Zr3S3Se2Te [P3m1], -0.8% (0001) biaxial strain; rVV10; electronic density of states near the Fermi level (within about 0.2 eV): 0.222 states/eV per atom; strain energy Es: 1.064 meV per atom; mean biaxial stress (tension positive): -0.966 GPa
Sn3CdO4 [Amm2]; rVV10; electronic density of states near the Fermi level (within about 0.2 eV): 0.044 states/eV per atom